First-principles data

According to PBEsol ΔSCF on r2SCAN+rVV10 geometries, a surface In atom (bonded to 4 O; 0.7 Å below the adsorbate-free surface's top heavy atom) beside reacted GaEt3 (split into C4H10Ga (on O) and C2H5 (on Ga)) on pristine am-InGaZnO4 surface (adsorbed at an areal density of 0.86/nm²) (remark: its lab check passed, but had no case like this; one small patch, and a learned potential made the glass; its calibration, in a metal, may not carry over; other products may be lower) has an In 3d5/2 binding energy (referenced to the vacuum level of the adsorbate-free surface, calibrated to one measured line) of 450.51 eV.
At the r2SCAN-D4//ωB97X-D3(BJ) level, gaseous SiMeCl3 (name: trichloro(methyl)silane) (remark: this method's mean absolute error is over its lab check's limit) shows an electron affinity E(optimized neutral) − E(optimized anion) of 0.43 eV.
According to r²SCAN, Ce-substituted Pca2₁ HfO2, 18.8% of cation sites (relaxed lattice parameters and positions (zero stress), one Hf26Ce6O64 SQS, no configurational averaging) has a lattice constant a of 5.305 Å, a b-axis length of 5.121 Å and a c of 5.146 Å.
At the LDA level, gadolinium-doped wurtzite AlN (33.3% of cation sites) ((0001) film, 0% biaxial strain, one Al32Gd16N48 SQS) (remark: not checked against measurements) shows a static relative permittivity εr normal to c at constant strain of 11.20 and an ε33^S (static) of 14.17.
At the PW6B95-D3(BJ)//ωB97X-D3(BJ) level, the reactant complex of the gas-phase ligand exchange MoH2Cp2 + Al(CH3)2Cl → MoHCp2Cl + AlH(CH3)2 (spin multiplicity 1) (remark: not checked against measurements) shows a relative enthalpy ΔH at 298 K (isolated reactants taken as zero) of -97.3 kJ mol⁻¹.
At the r2SCAN-D4/SMD//B3LYP-D4 level, the aqueous Si(OH)3-NHCH3 + F⁻ reaction (Si–N cleavage, SiCN cluster model) (3 additional explicit H₂O, etchant at 1 mol L⁻¹, associative reaction path) (remark: this method missed its lab check; ωB97M-V's Si-N barriers are far below those from measured etch rates) shows a largest free energy barrier at 25 °C measured from the reactants or any preceding minimum of 35.3 kJ mol⁻¹ and a log10 of the per-bond transition state theory rate in s⁻¹ at 25 °C in 1 M etchant of 6.6.
According to r2SCAN-D4//ωB97X-D3(BJ), CH2FCHF⁺ formation from gas-phase CH2FCHF2 (e⁻ + CH2FCHF2 → CH2FCHF⁺ + F + 2e⁻) (parent molecule: 1,1,2-trifluoroethane) has a thermodynamic threshold (T = 0 K) of 13.44 eV.
At the PW6B95-D3(BJ)//ωB97X-D3(BJ) level, the gas-phase reaction SiCl3(CH2CH2CH3) + Si(OH)(CH3)(OSiH3)2 → Si(CH3)(OSiH3)2(OSiCl2(CH2CH2CH3)) + HCl (second reactant: a molecular model of a silanol beside a methyl; surface modeled: a low-k organosilicate) (remark: not checked against measurements) shows a reaction enthalpy ΔHr (298 K) of -51.1 kJ mol⁻¹.
At the r²SCAN level, an O atom (bonded to 3 In; 3.19 Å from the defect) at interstitial H (charge -1; as H on metal; nearest metals Ga at 1.7 Å, In at 1.9 Å, Zn at 2.2 Å, Ga at 3.0 Å and In at 3.4 Å) in a-In–Ga–Zn–O with cation ratio In:Ga:Zn = 3:1:2 (remark: not checked against measurements; a learned potential made the glass; the structure isn't a minimum in HSE06; usually not the lowest form at this charge; without the cell's charged background, about 0.2 eV higher per unit of positive charge; with the core hole its sign may differ) shows an initial-state O 1s binding energy relative to the average for oxygen in the defect-free film of -0.08 eV and an O 1s binding energy shift in the initial-state approximation, relative to the same atom without the defect of 0.17 eV.
At the DD-PBE0 on HSE06 geometries level, germanium on the nitrogen site (Ge_N) in wurtzite aluminum nitride in P63mc (charge +2, spin 3/2, about C3v symmetry, nucleus: N with 4 Al at 1.84 to 1.90 Å, 3.37 Å from the atom with the most spin, mean of 3 alike) shows an isotropic hyperfine parameter A_iso of ¹⁴N of 2.43 MHz, an axial part b of the ¹⁴N hyperfine interaction (A∥ = a_iso + 2b) of 0.91 MHz, a ¹⁴N nuclear quadrupole coupling constant of 0.21 MHz and a spin density integrated over the atom's Voronoi cell of 0.049 electrons.
According to r2SCAN+rVV10//rev-vdW-DF2, the decomposition of surface-bound CH3CHCH2 to surface-bound CH3CCH2 and hydrogen adatom on Co(0001) (remark: not checked against measurements) has a reaction energy with each species adsorbed separately of 0.22 eV.
According to optB88-vdW on rev-vdW-DF2 geometries, an ordered monolayer of the carboxylic acid C7H6O2 (R-COOH → RCOO* + H*, R = phenyl, H* on a surface anion) on clean (-111) surface of monoclinic HfO2 (coverage 4.58 molecules nm⁻², 2 per surface cell) (remark: this kind of calculation missed its lab check; such changes were mostly too negative) has a vacuum level shift ΔE_vac on coating, excluding band bending of -2.06 eV.
At the PBEsol + Boltzmann transport with a constant relaxation time level, hexagonal YRhIn in P-62m (DFT-r2SCAN optimised crystal structure) (remark: the same calculation in r2SCAN missed its lab check on Hall coefficients for a constant mean free path; so anisotropic that a polycrystal's value can lie far from the mean) shows an ordinary Hall coefficient R0 at 295 K in a weak field parallel to a (negative for electron-like carriers) of -0.908 ×10⁻¹⁰ m³/C, a low-field ordinary Hall coeff. (295 K, B ∥ c, n-type negative) of -8.62 ×10⁻¹⁰ m³/C and a direction-averaged ordinary low-field Hall coefficient RH at 295 K (negative for electrons) of -3.48 ×10⁻¹⁰ m³/C.
At the ωB97M-V//PBE0-D3(BJ) level, the gas-phase reaction InMe2(GeH3) → InMe2 + GeH3 (remark: not checked against measurements) shows a bond dissociation enthalpy at 298 K of 252.5 kJ mol⁻¹, a ΔGr at 298 K and 1 bar of 212 kJ mol⁻¹, a ΔGr at 500 K and 1 bar of 183 kJ mol⁻¹ and a ΔGr at 700 K and 1 bar of 154 kJ mol⁻¹.
At the transition-state theory on RPBE//r2SCAN+rVV10 level, the etch step HF(g) → F (on 3 Ru) + H (on 3 Ru) (HF breaking its H-F bond) on bare Ru(0001) surface (1.01 nm² slab cell) (remark: not checked against measurements) shows a log10 of the rate per empty site in s⁻¹ for gas-phase reactant at 1 Torr crossing the barrier at 25 °C of -3.8, a log10 of the rate per empty site in s⁻¹ for gas-phase reactant at 1 Torr crossing the barrier at 250 °C of -0.8 and a log10 of the rate per empty site in s⁻¹ for gas-phase reactant at 1 Torr crossing the barrier at 600 °C of 1.0.
According to ωB97M-V/SMD//B3LYP-D4 with no outer waters, aqueous [SbCl2(OH)2]⁻ (seesaw, singlet) has an IAO partial charge of Sb of 1.43 e, an average Cl ligand charge (IAO) of -0.66 e, an IAO group charge averaged over the hydroxide ligands of -0.56 e and a maximum hydrogen IAO charge of 0.386 e.